DFT results

## a shorted capacitor of polar (Pca21) Hf0.5Zr0.5O2 (111) between Pt(111) electrodes, 6 cation planes thick, ordered alloy, fcc Pt strained to fit the film, abrupt single-domain model, polarization counted from cubic fluorite, with 1 O removed for each outermost cation at its top interface
RPBE on r2SCAN+rVV10 geometries results
remark: not checked against measurements; an electrode reconstructed; such voltages were far off in lab checks, mostly with the wrong sign
(φn^top − φn^bottom)/e at zero displacement field: -0.81 V

## orthorhombic (Pca2_1) HfO2(111) ferroelectric capacitor with Ru(0001) electrodes at zero bias, 6 cation planes thick, hcp Ru strained to fit the film, abrupt single-domain model, polarization counted from cubic fluorite, with 1/2 N added for each outermost cation at its top interface
RPBE on r2SCAN+rVV10 geometries results
remark: not checked against measurements; such voltages were far off in lab checks, mostly with the wrong sign
(φn^top − φn^bottom)/e at zero displacement field: 0.23 V

## a shorted capacitor of polar (Pca21) Hf0.5Zr0.5O2 (111) between Rh(111) electrodes, 6 cation planes thick, ordered alloy, fcc Rh strained to fit the film, abrupt single-domain model, polarization counted from cubic fluorite, with 1/2 H added for each outermost cation at its top interface
PBEsol on r2SCAN+rVV10 geometries results
remark: not checked against measurements; such voltages were far off in lab checks, mostly with the wrong sign
(φn^top − φn^bottom)/e at zero displacement field: 0.03 V